Formula; Space group; Case; Method; Remark; Result
CsNiC2N2Br; I4/mmm; -; DFT (r2SCAN); -; total magnetic moment per atom 0.14 μ_B/atom
Li9MgCo2O3; P-3m1; -; vdW-DF2; doubtful: it includes the strain energy of another functional's geometry; formation energy referenced to the Pm3̄m phases of Li₃MgO and Li₃CoO -20.21 meV per atom
C₂N₄Ta₃W₃; P3m1; vanadium-for-W substitution (site 2 of 3), 16.7% V; DFT (r2SCAN); -; density of electronic states g(E) within roughly 0.4 eV on either side of the Fermi level 0.186 states/eV per atom
Br₅Fr₂Na₃; C2/m; neutral O in an interstitial position, 30-atom cell; DFT (LDA); -; net spin magnetic moment per cell 2 μ_B